Simulation summary

Task: estimate the r²SCAN result for 99Ru Mössbauer spectroscopy of Y2ScRu (space group Imm2).
Answer: Ru isomer shift relative to Ru metal 0.01 mm/s, nuclear quadrupole coupling constant of ruthenium -0.67 mm/s, principal component of the electric field gradient at the ruthenium site -8.64 ×10²¹ V/m² and ruthenium electric field gradient (EFG) asymmetry parameter 0.90

Q: What does r²SCAN+rVV10 shifted to the HSE06 gap give for TlNpSe2Cl (space group P21/m)?
A: The static index of refraction (electronic only) is 2.51, the ε_∞ is 6.29, the refractive index at 589 nm is 2.79, the zero-frequency electronic birefringence Δn(0) is 0.282, the double refraction for 589 nm light is 0.601 and the lowest photon energy with direct absorption coefficient α_dir ≥ 1 μm⁻¹ is 1.88 eV.

Task: estimate the r²SCAN result for Ag5As (space group Amm2).
Answer: principal component of the electric field gradient at the arsenic site 6.58 ×10²¹ V/m², arsenic electric field gradient (EFG) asymmetry parameter 0.01, absolute value of eQV_zz/h at the arsenic nucleus 49.5 MHz and highest pure quadrupole resonance frequency of arsenic 24.7 MHz

Q: What does r²SCAN+rVV10 give for Si2O3Cl2 (space group R-3)?
A: The first-order pressure coefficient of the electronic gap is -66.3 meV/GPa, the calculated ∂E_g/∂(ln V) is 0.66 eV, the calculated a_V (lowest direct gap) is 0.66 eV and the bulk modulus is 9.9 GPa.

Q: What does r²SCAN+rVV10 give for Ba2CuSb3 (space group Fmmm)?
A: The 450 nm reflectance is 45 %, the 550 nm reflectance is 44 %, the 633 nm reflectance is 46 % and the 650 nm reflectance is 46 %.

Task: estimate the r²SCAN+rVV10 result for Ba5AuP (space group P21/m).
Answer: modulus of rigidity 6.0 GPa, Young's modulus E 15.7 GPa, Poisson's ratio σ 0.30, mass density 4.44 g cm⁻³, bulk modulus 13.1 GPa and Ranganathan–Ostoja-Starzewski anisotropy index 2.0

Q: What does HSE give for K2BiInS4 (space group P2/m)?
A: The calculated minimum direct energy gap is 2.84 eV, the calculated electronic band gap E_g with SOC included is 2.10 eV and the calculated lowest direct energy gap with spin–orbit effects is 2.40 eV.

Task: estimate the r²SCAN result for Y4CuIn (space group P21/m).
Answer: unscreened plasma frequency 1.67 eV, rms electron group velocity at E_F 2.14 ×10⁵ m/s, interconnect figure of merit ρλ 42.3 ×10⁻¹⁶ Ω m², smallest principal plasma frequency 1.52 eV, max. plasma freq. 1.84 eV and product of resistivity and electron mean free path along the most favourable axis 35.9 ×10⁻¹⁶ Ω m²

Task: estimate the r²SCAN result for gallia (Ga2O3) (space group P63/mmc).
Answer: electron occupation of the 4s subshell per gallium atom 0.5, gallium 4s band centre (filled states only, valence band top at zero) -5.56 eV, electron occupation of the 4p subshell per gallium atom 0.7, gallium 4p band centre (filled states only, valence band top at zero) -3.42 eV, electron occupation of the 2p subshell per oxygen atom 4.9 and oxygen 2p band centre (filled states only, valence band top at zero) -2.41 eV

Q: What does r²SCAN give for C15 EuPd2?
A: The Im ε_inter at ħω = 3 eV is 11 and the Im ε_inter at ħω = 5 eV is 6.5.

Q: What does r²SCAN+rVV10 give for SbH3SO4F6 (space group P-1)?
A: The bulk modulus B_0 is 15 GPa.

Task: estimate the r²SCAN+rVV10 result for Li2Pt(OH)6 (space group P-3).
Answer: modulus of rigidity 32.7 GPa, Young's modulus E 81.0 GPa, Poisson's ratio σ 0.24, mass density 4.74 g cm⁻³, bulk modulus 51.2 GPa and Ranganathan–Ostoja-Starzewski anisotropy index 0.18

Q: What does r²SCAN give for Sr3WO6 (space group C2/m)?
A: The density-of-states mass of conduction electrons is 1.2 m_0, the effective density of states in the conduction band at 300 K is 3.5e+19 cm^-3, the energy offset of the second conduction band from the first is 0.62 eV, the valence-band hole effective mass is 3.0 m_0, the hole DOS effective mass is 2.9 m_0 and the valence-band effective DOS at 300 K is 1.2e+20 cm^-3.

Q: What does r²SCAN give for Zr5AlSn3 (space group P63/mcm)?
A: The mean Bader effective charge Q_B of Zr is 1.06 e, the mean Bader effective charge Q_B of Al is -0.82 e and the mean Bader effective charge Q_B of Sn is -1.50 e.

Task: estimate the r²SCAN+rVV10 result for 119Sn Mössbauer spectroscopy of 4H-stannic sulfide (space group P63mc).
Answer: Sn IS vs. CaSnO3 or SnO2 1.08 mm/s, QS(Sn) -0.08 mm/s, principal component of the electric field gradient at the tin site 0.99 ×10²¹ V/m² and tin electric field gradient (EFG) asymmetry parameter 0.00

Q: What does r²SCAN+rVV10 give for EuHgBr2 (space group R-3m)?
A: The magnetic moment at the Eu site is 6.89 μ_B.